clean Si(001)-2×1, band of the wag of PH2 bonded to Ge (one mode per cell) at the reacting site after the step PH3(g) → PH2* + H* (at the two atoms of one dimer (bare Ge and bare Ge)), 2.4 nm² cell by rev-vdW-DF2 (remark: not checked against measurements; the product may have lower forms) => infrared intensity (per cell, field normal to the surface) 1.8 km/mol
amorphous SiO2 with 4.1 OH/nm², band of the bend of OH bonded to Si (mixed with the Si-O stretch of OH bonded to Si; motion of the slab's own bonds; the higher in wavenumber of 2 such; one mode per cell) at the reacting site before the step O-H* + SiCl4 → O-SiCl3* + HCl, 1.5 nm² per periodic cell by r2SCAN+rVV10 (remark: not checked against measurements; one small patch, and a learned potential made the glass; less sure, as it couples to atoms that were held) => infrared intensity (per cell, field normal to the surface) 79 km/mol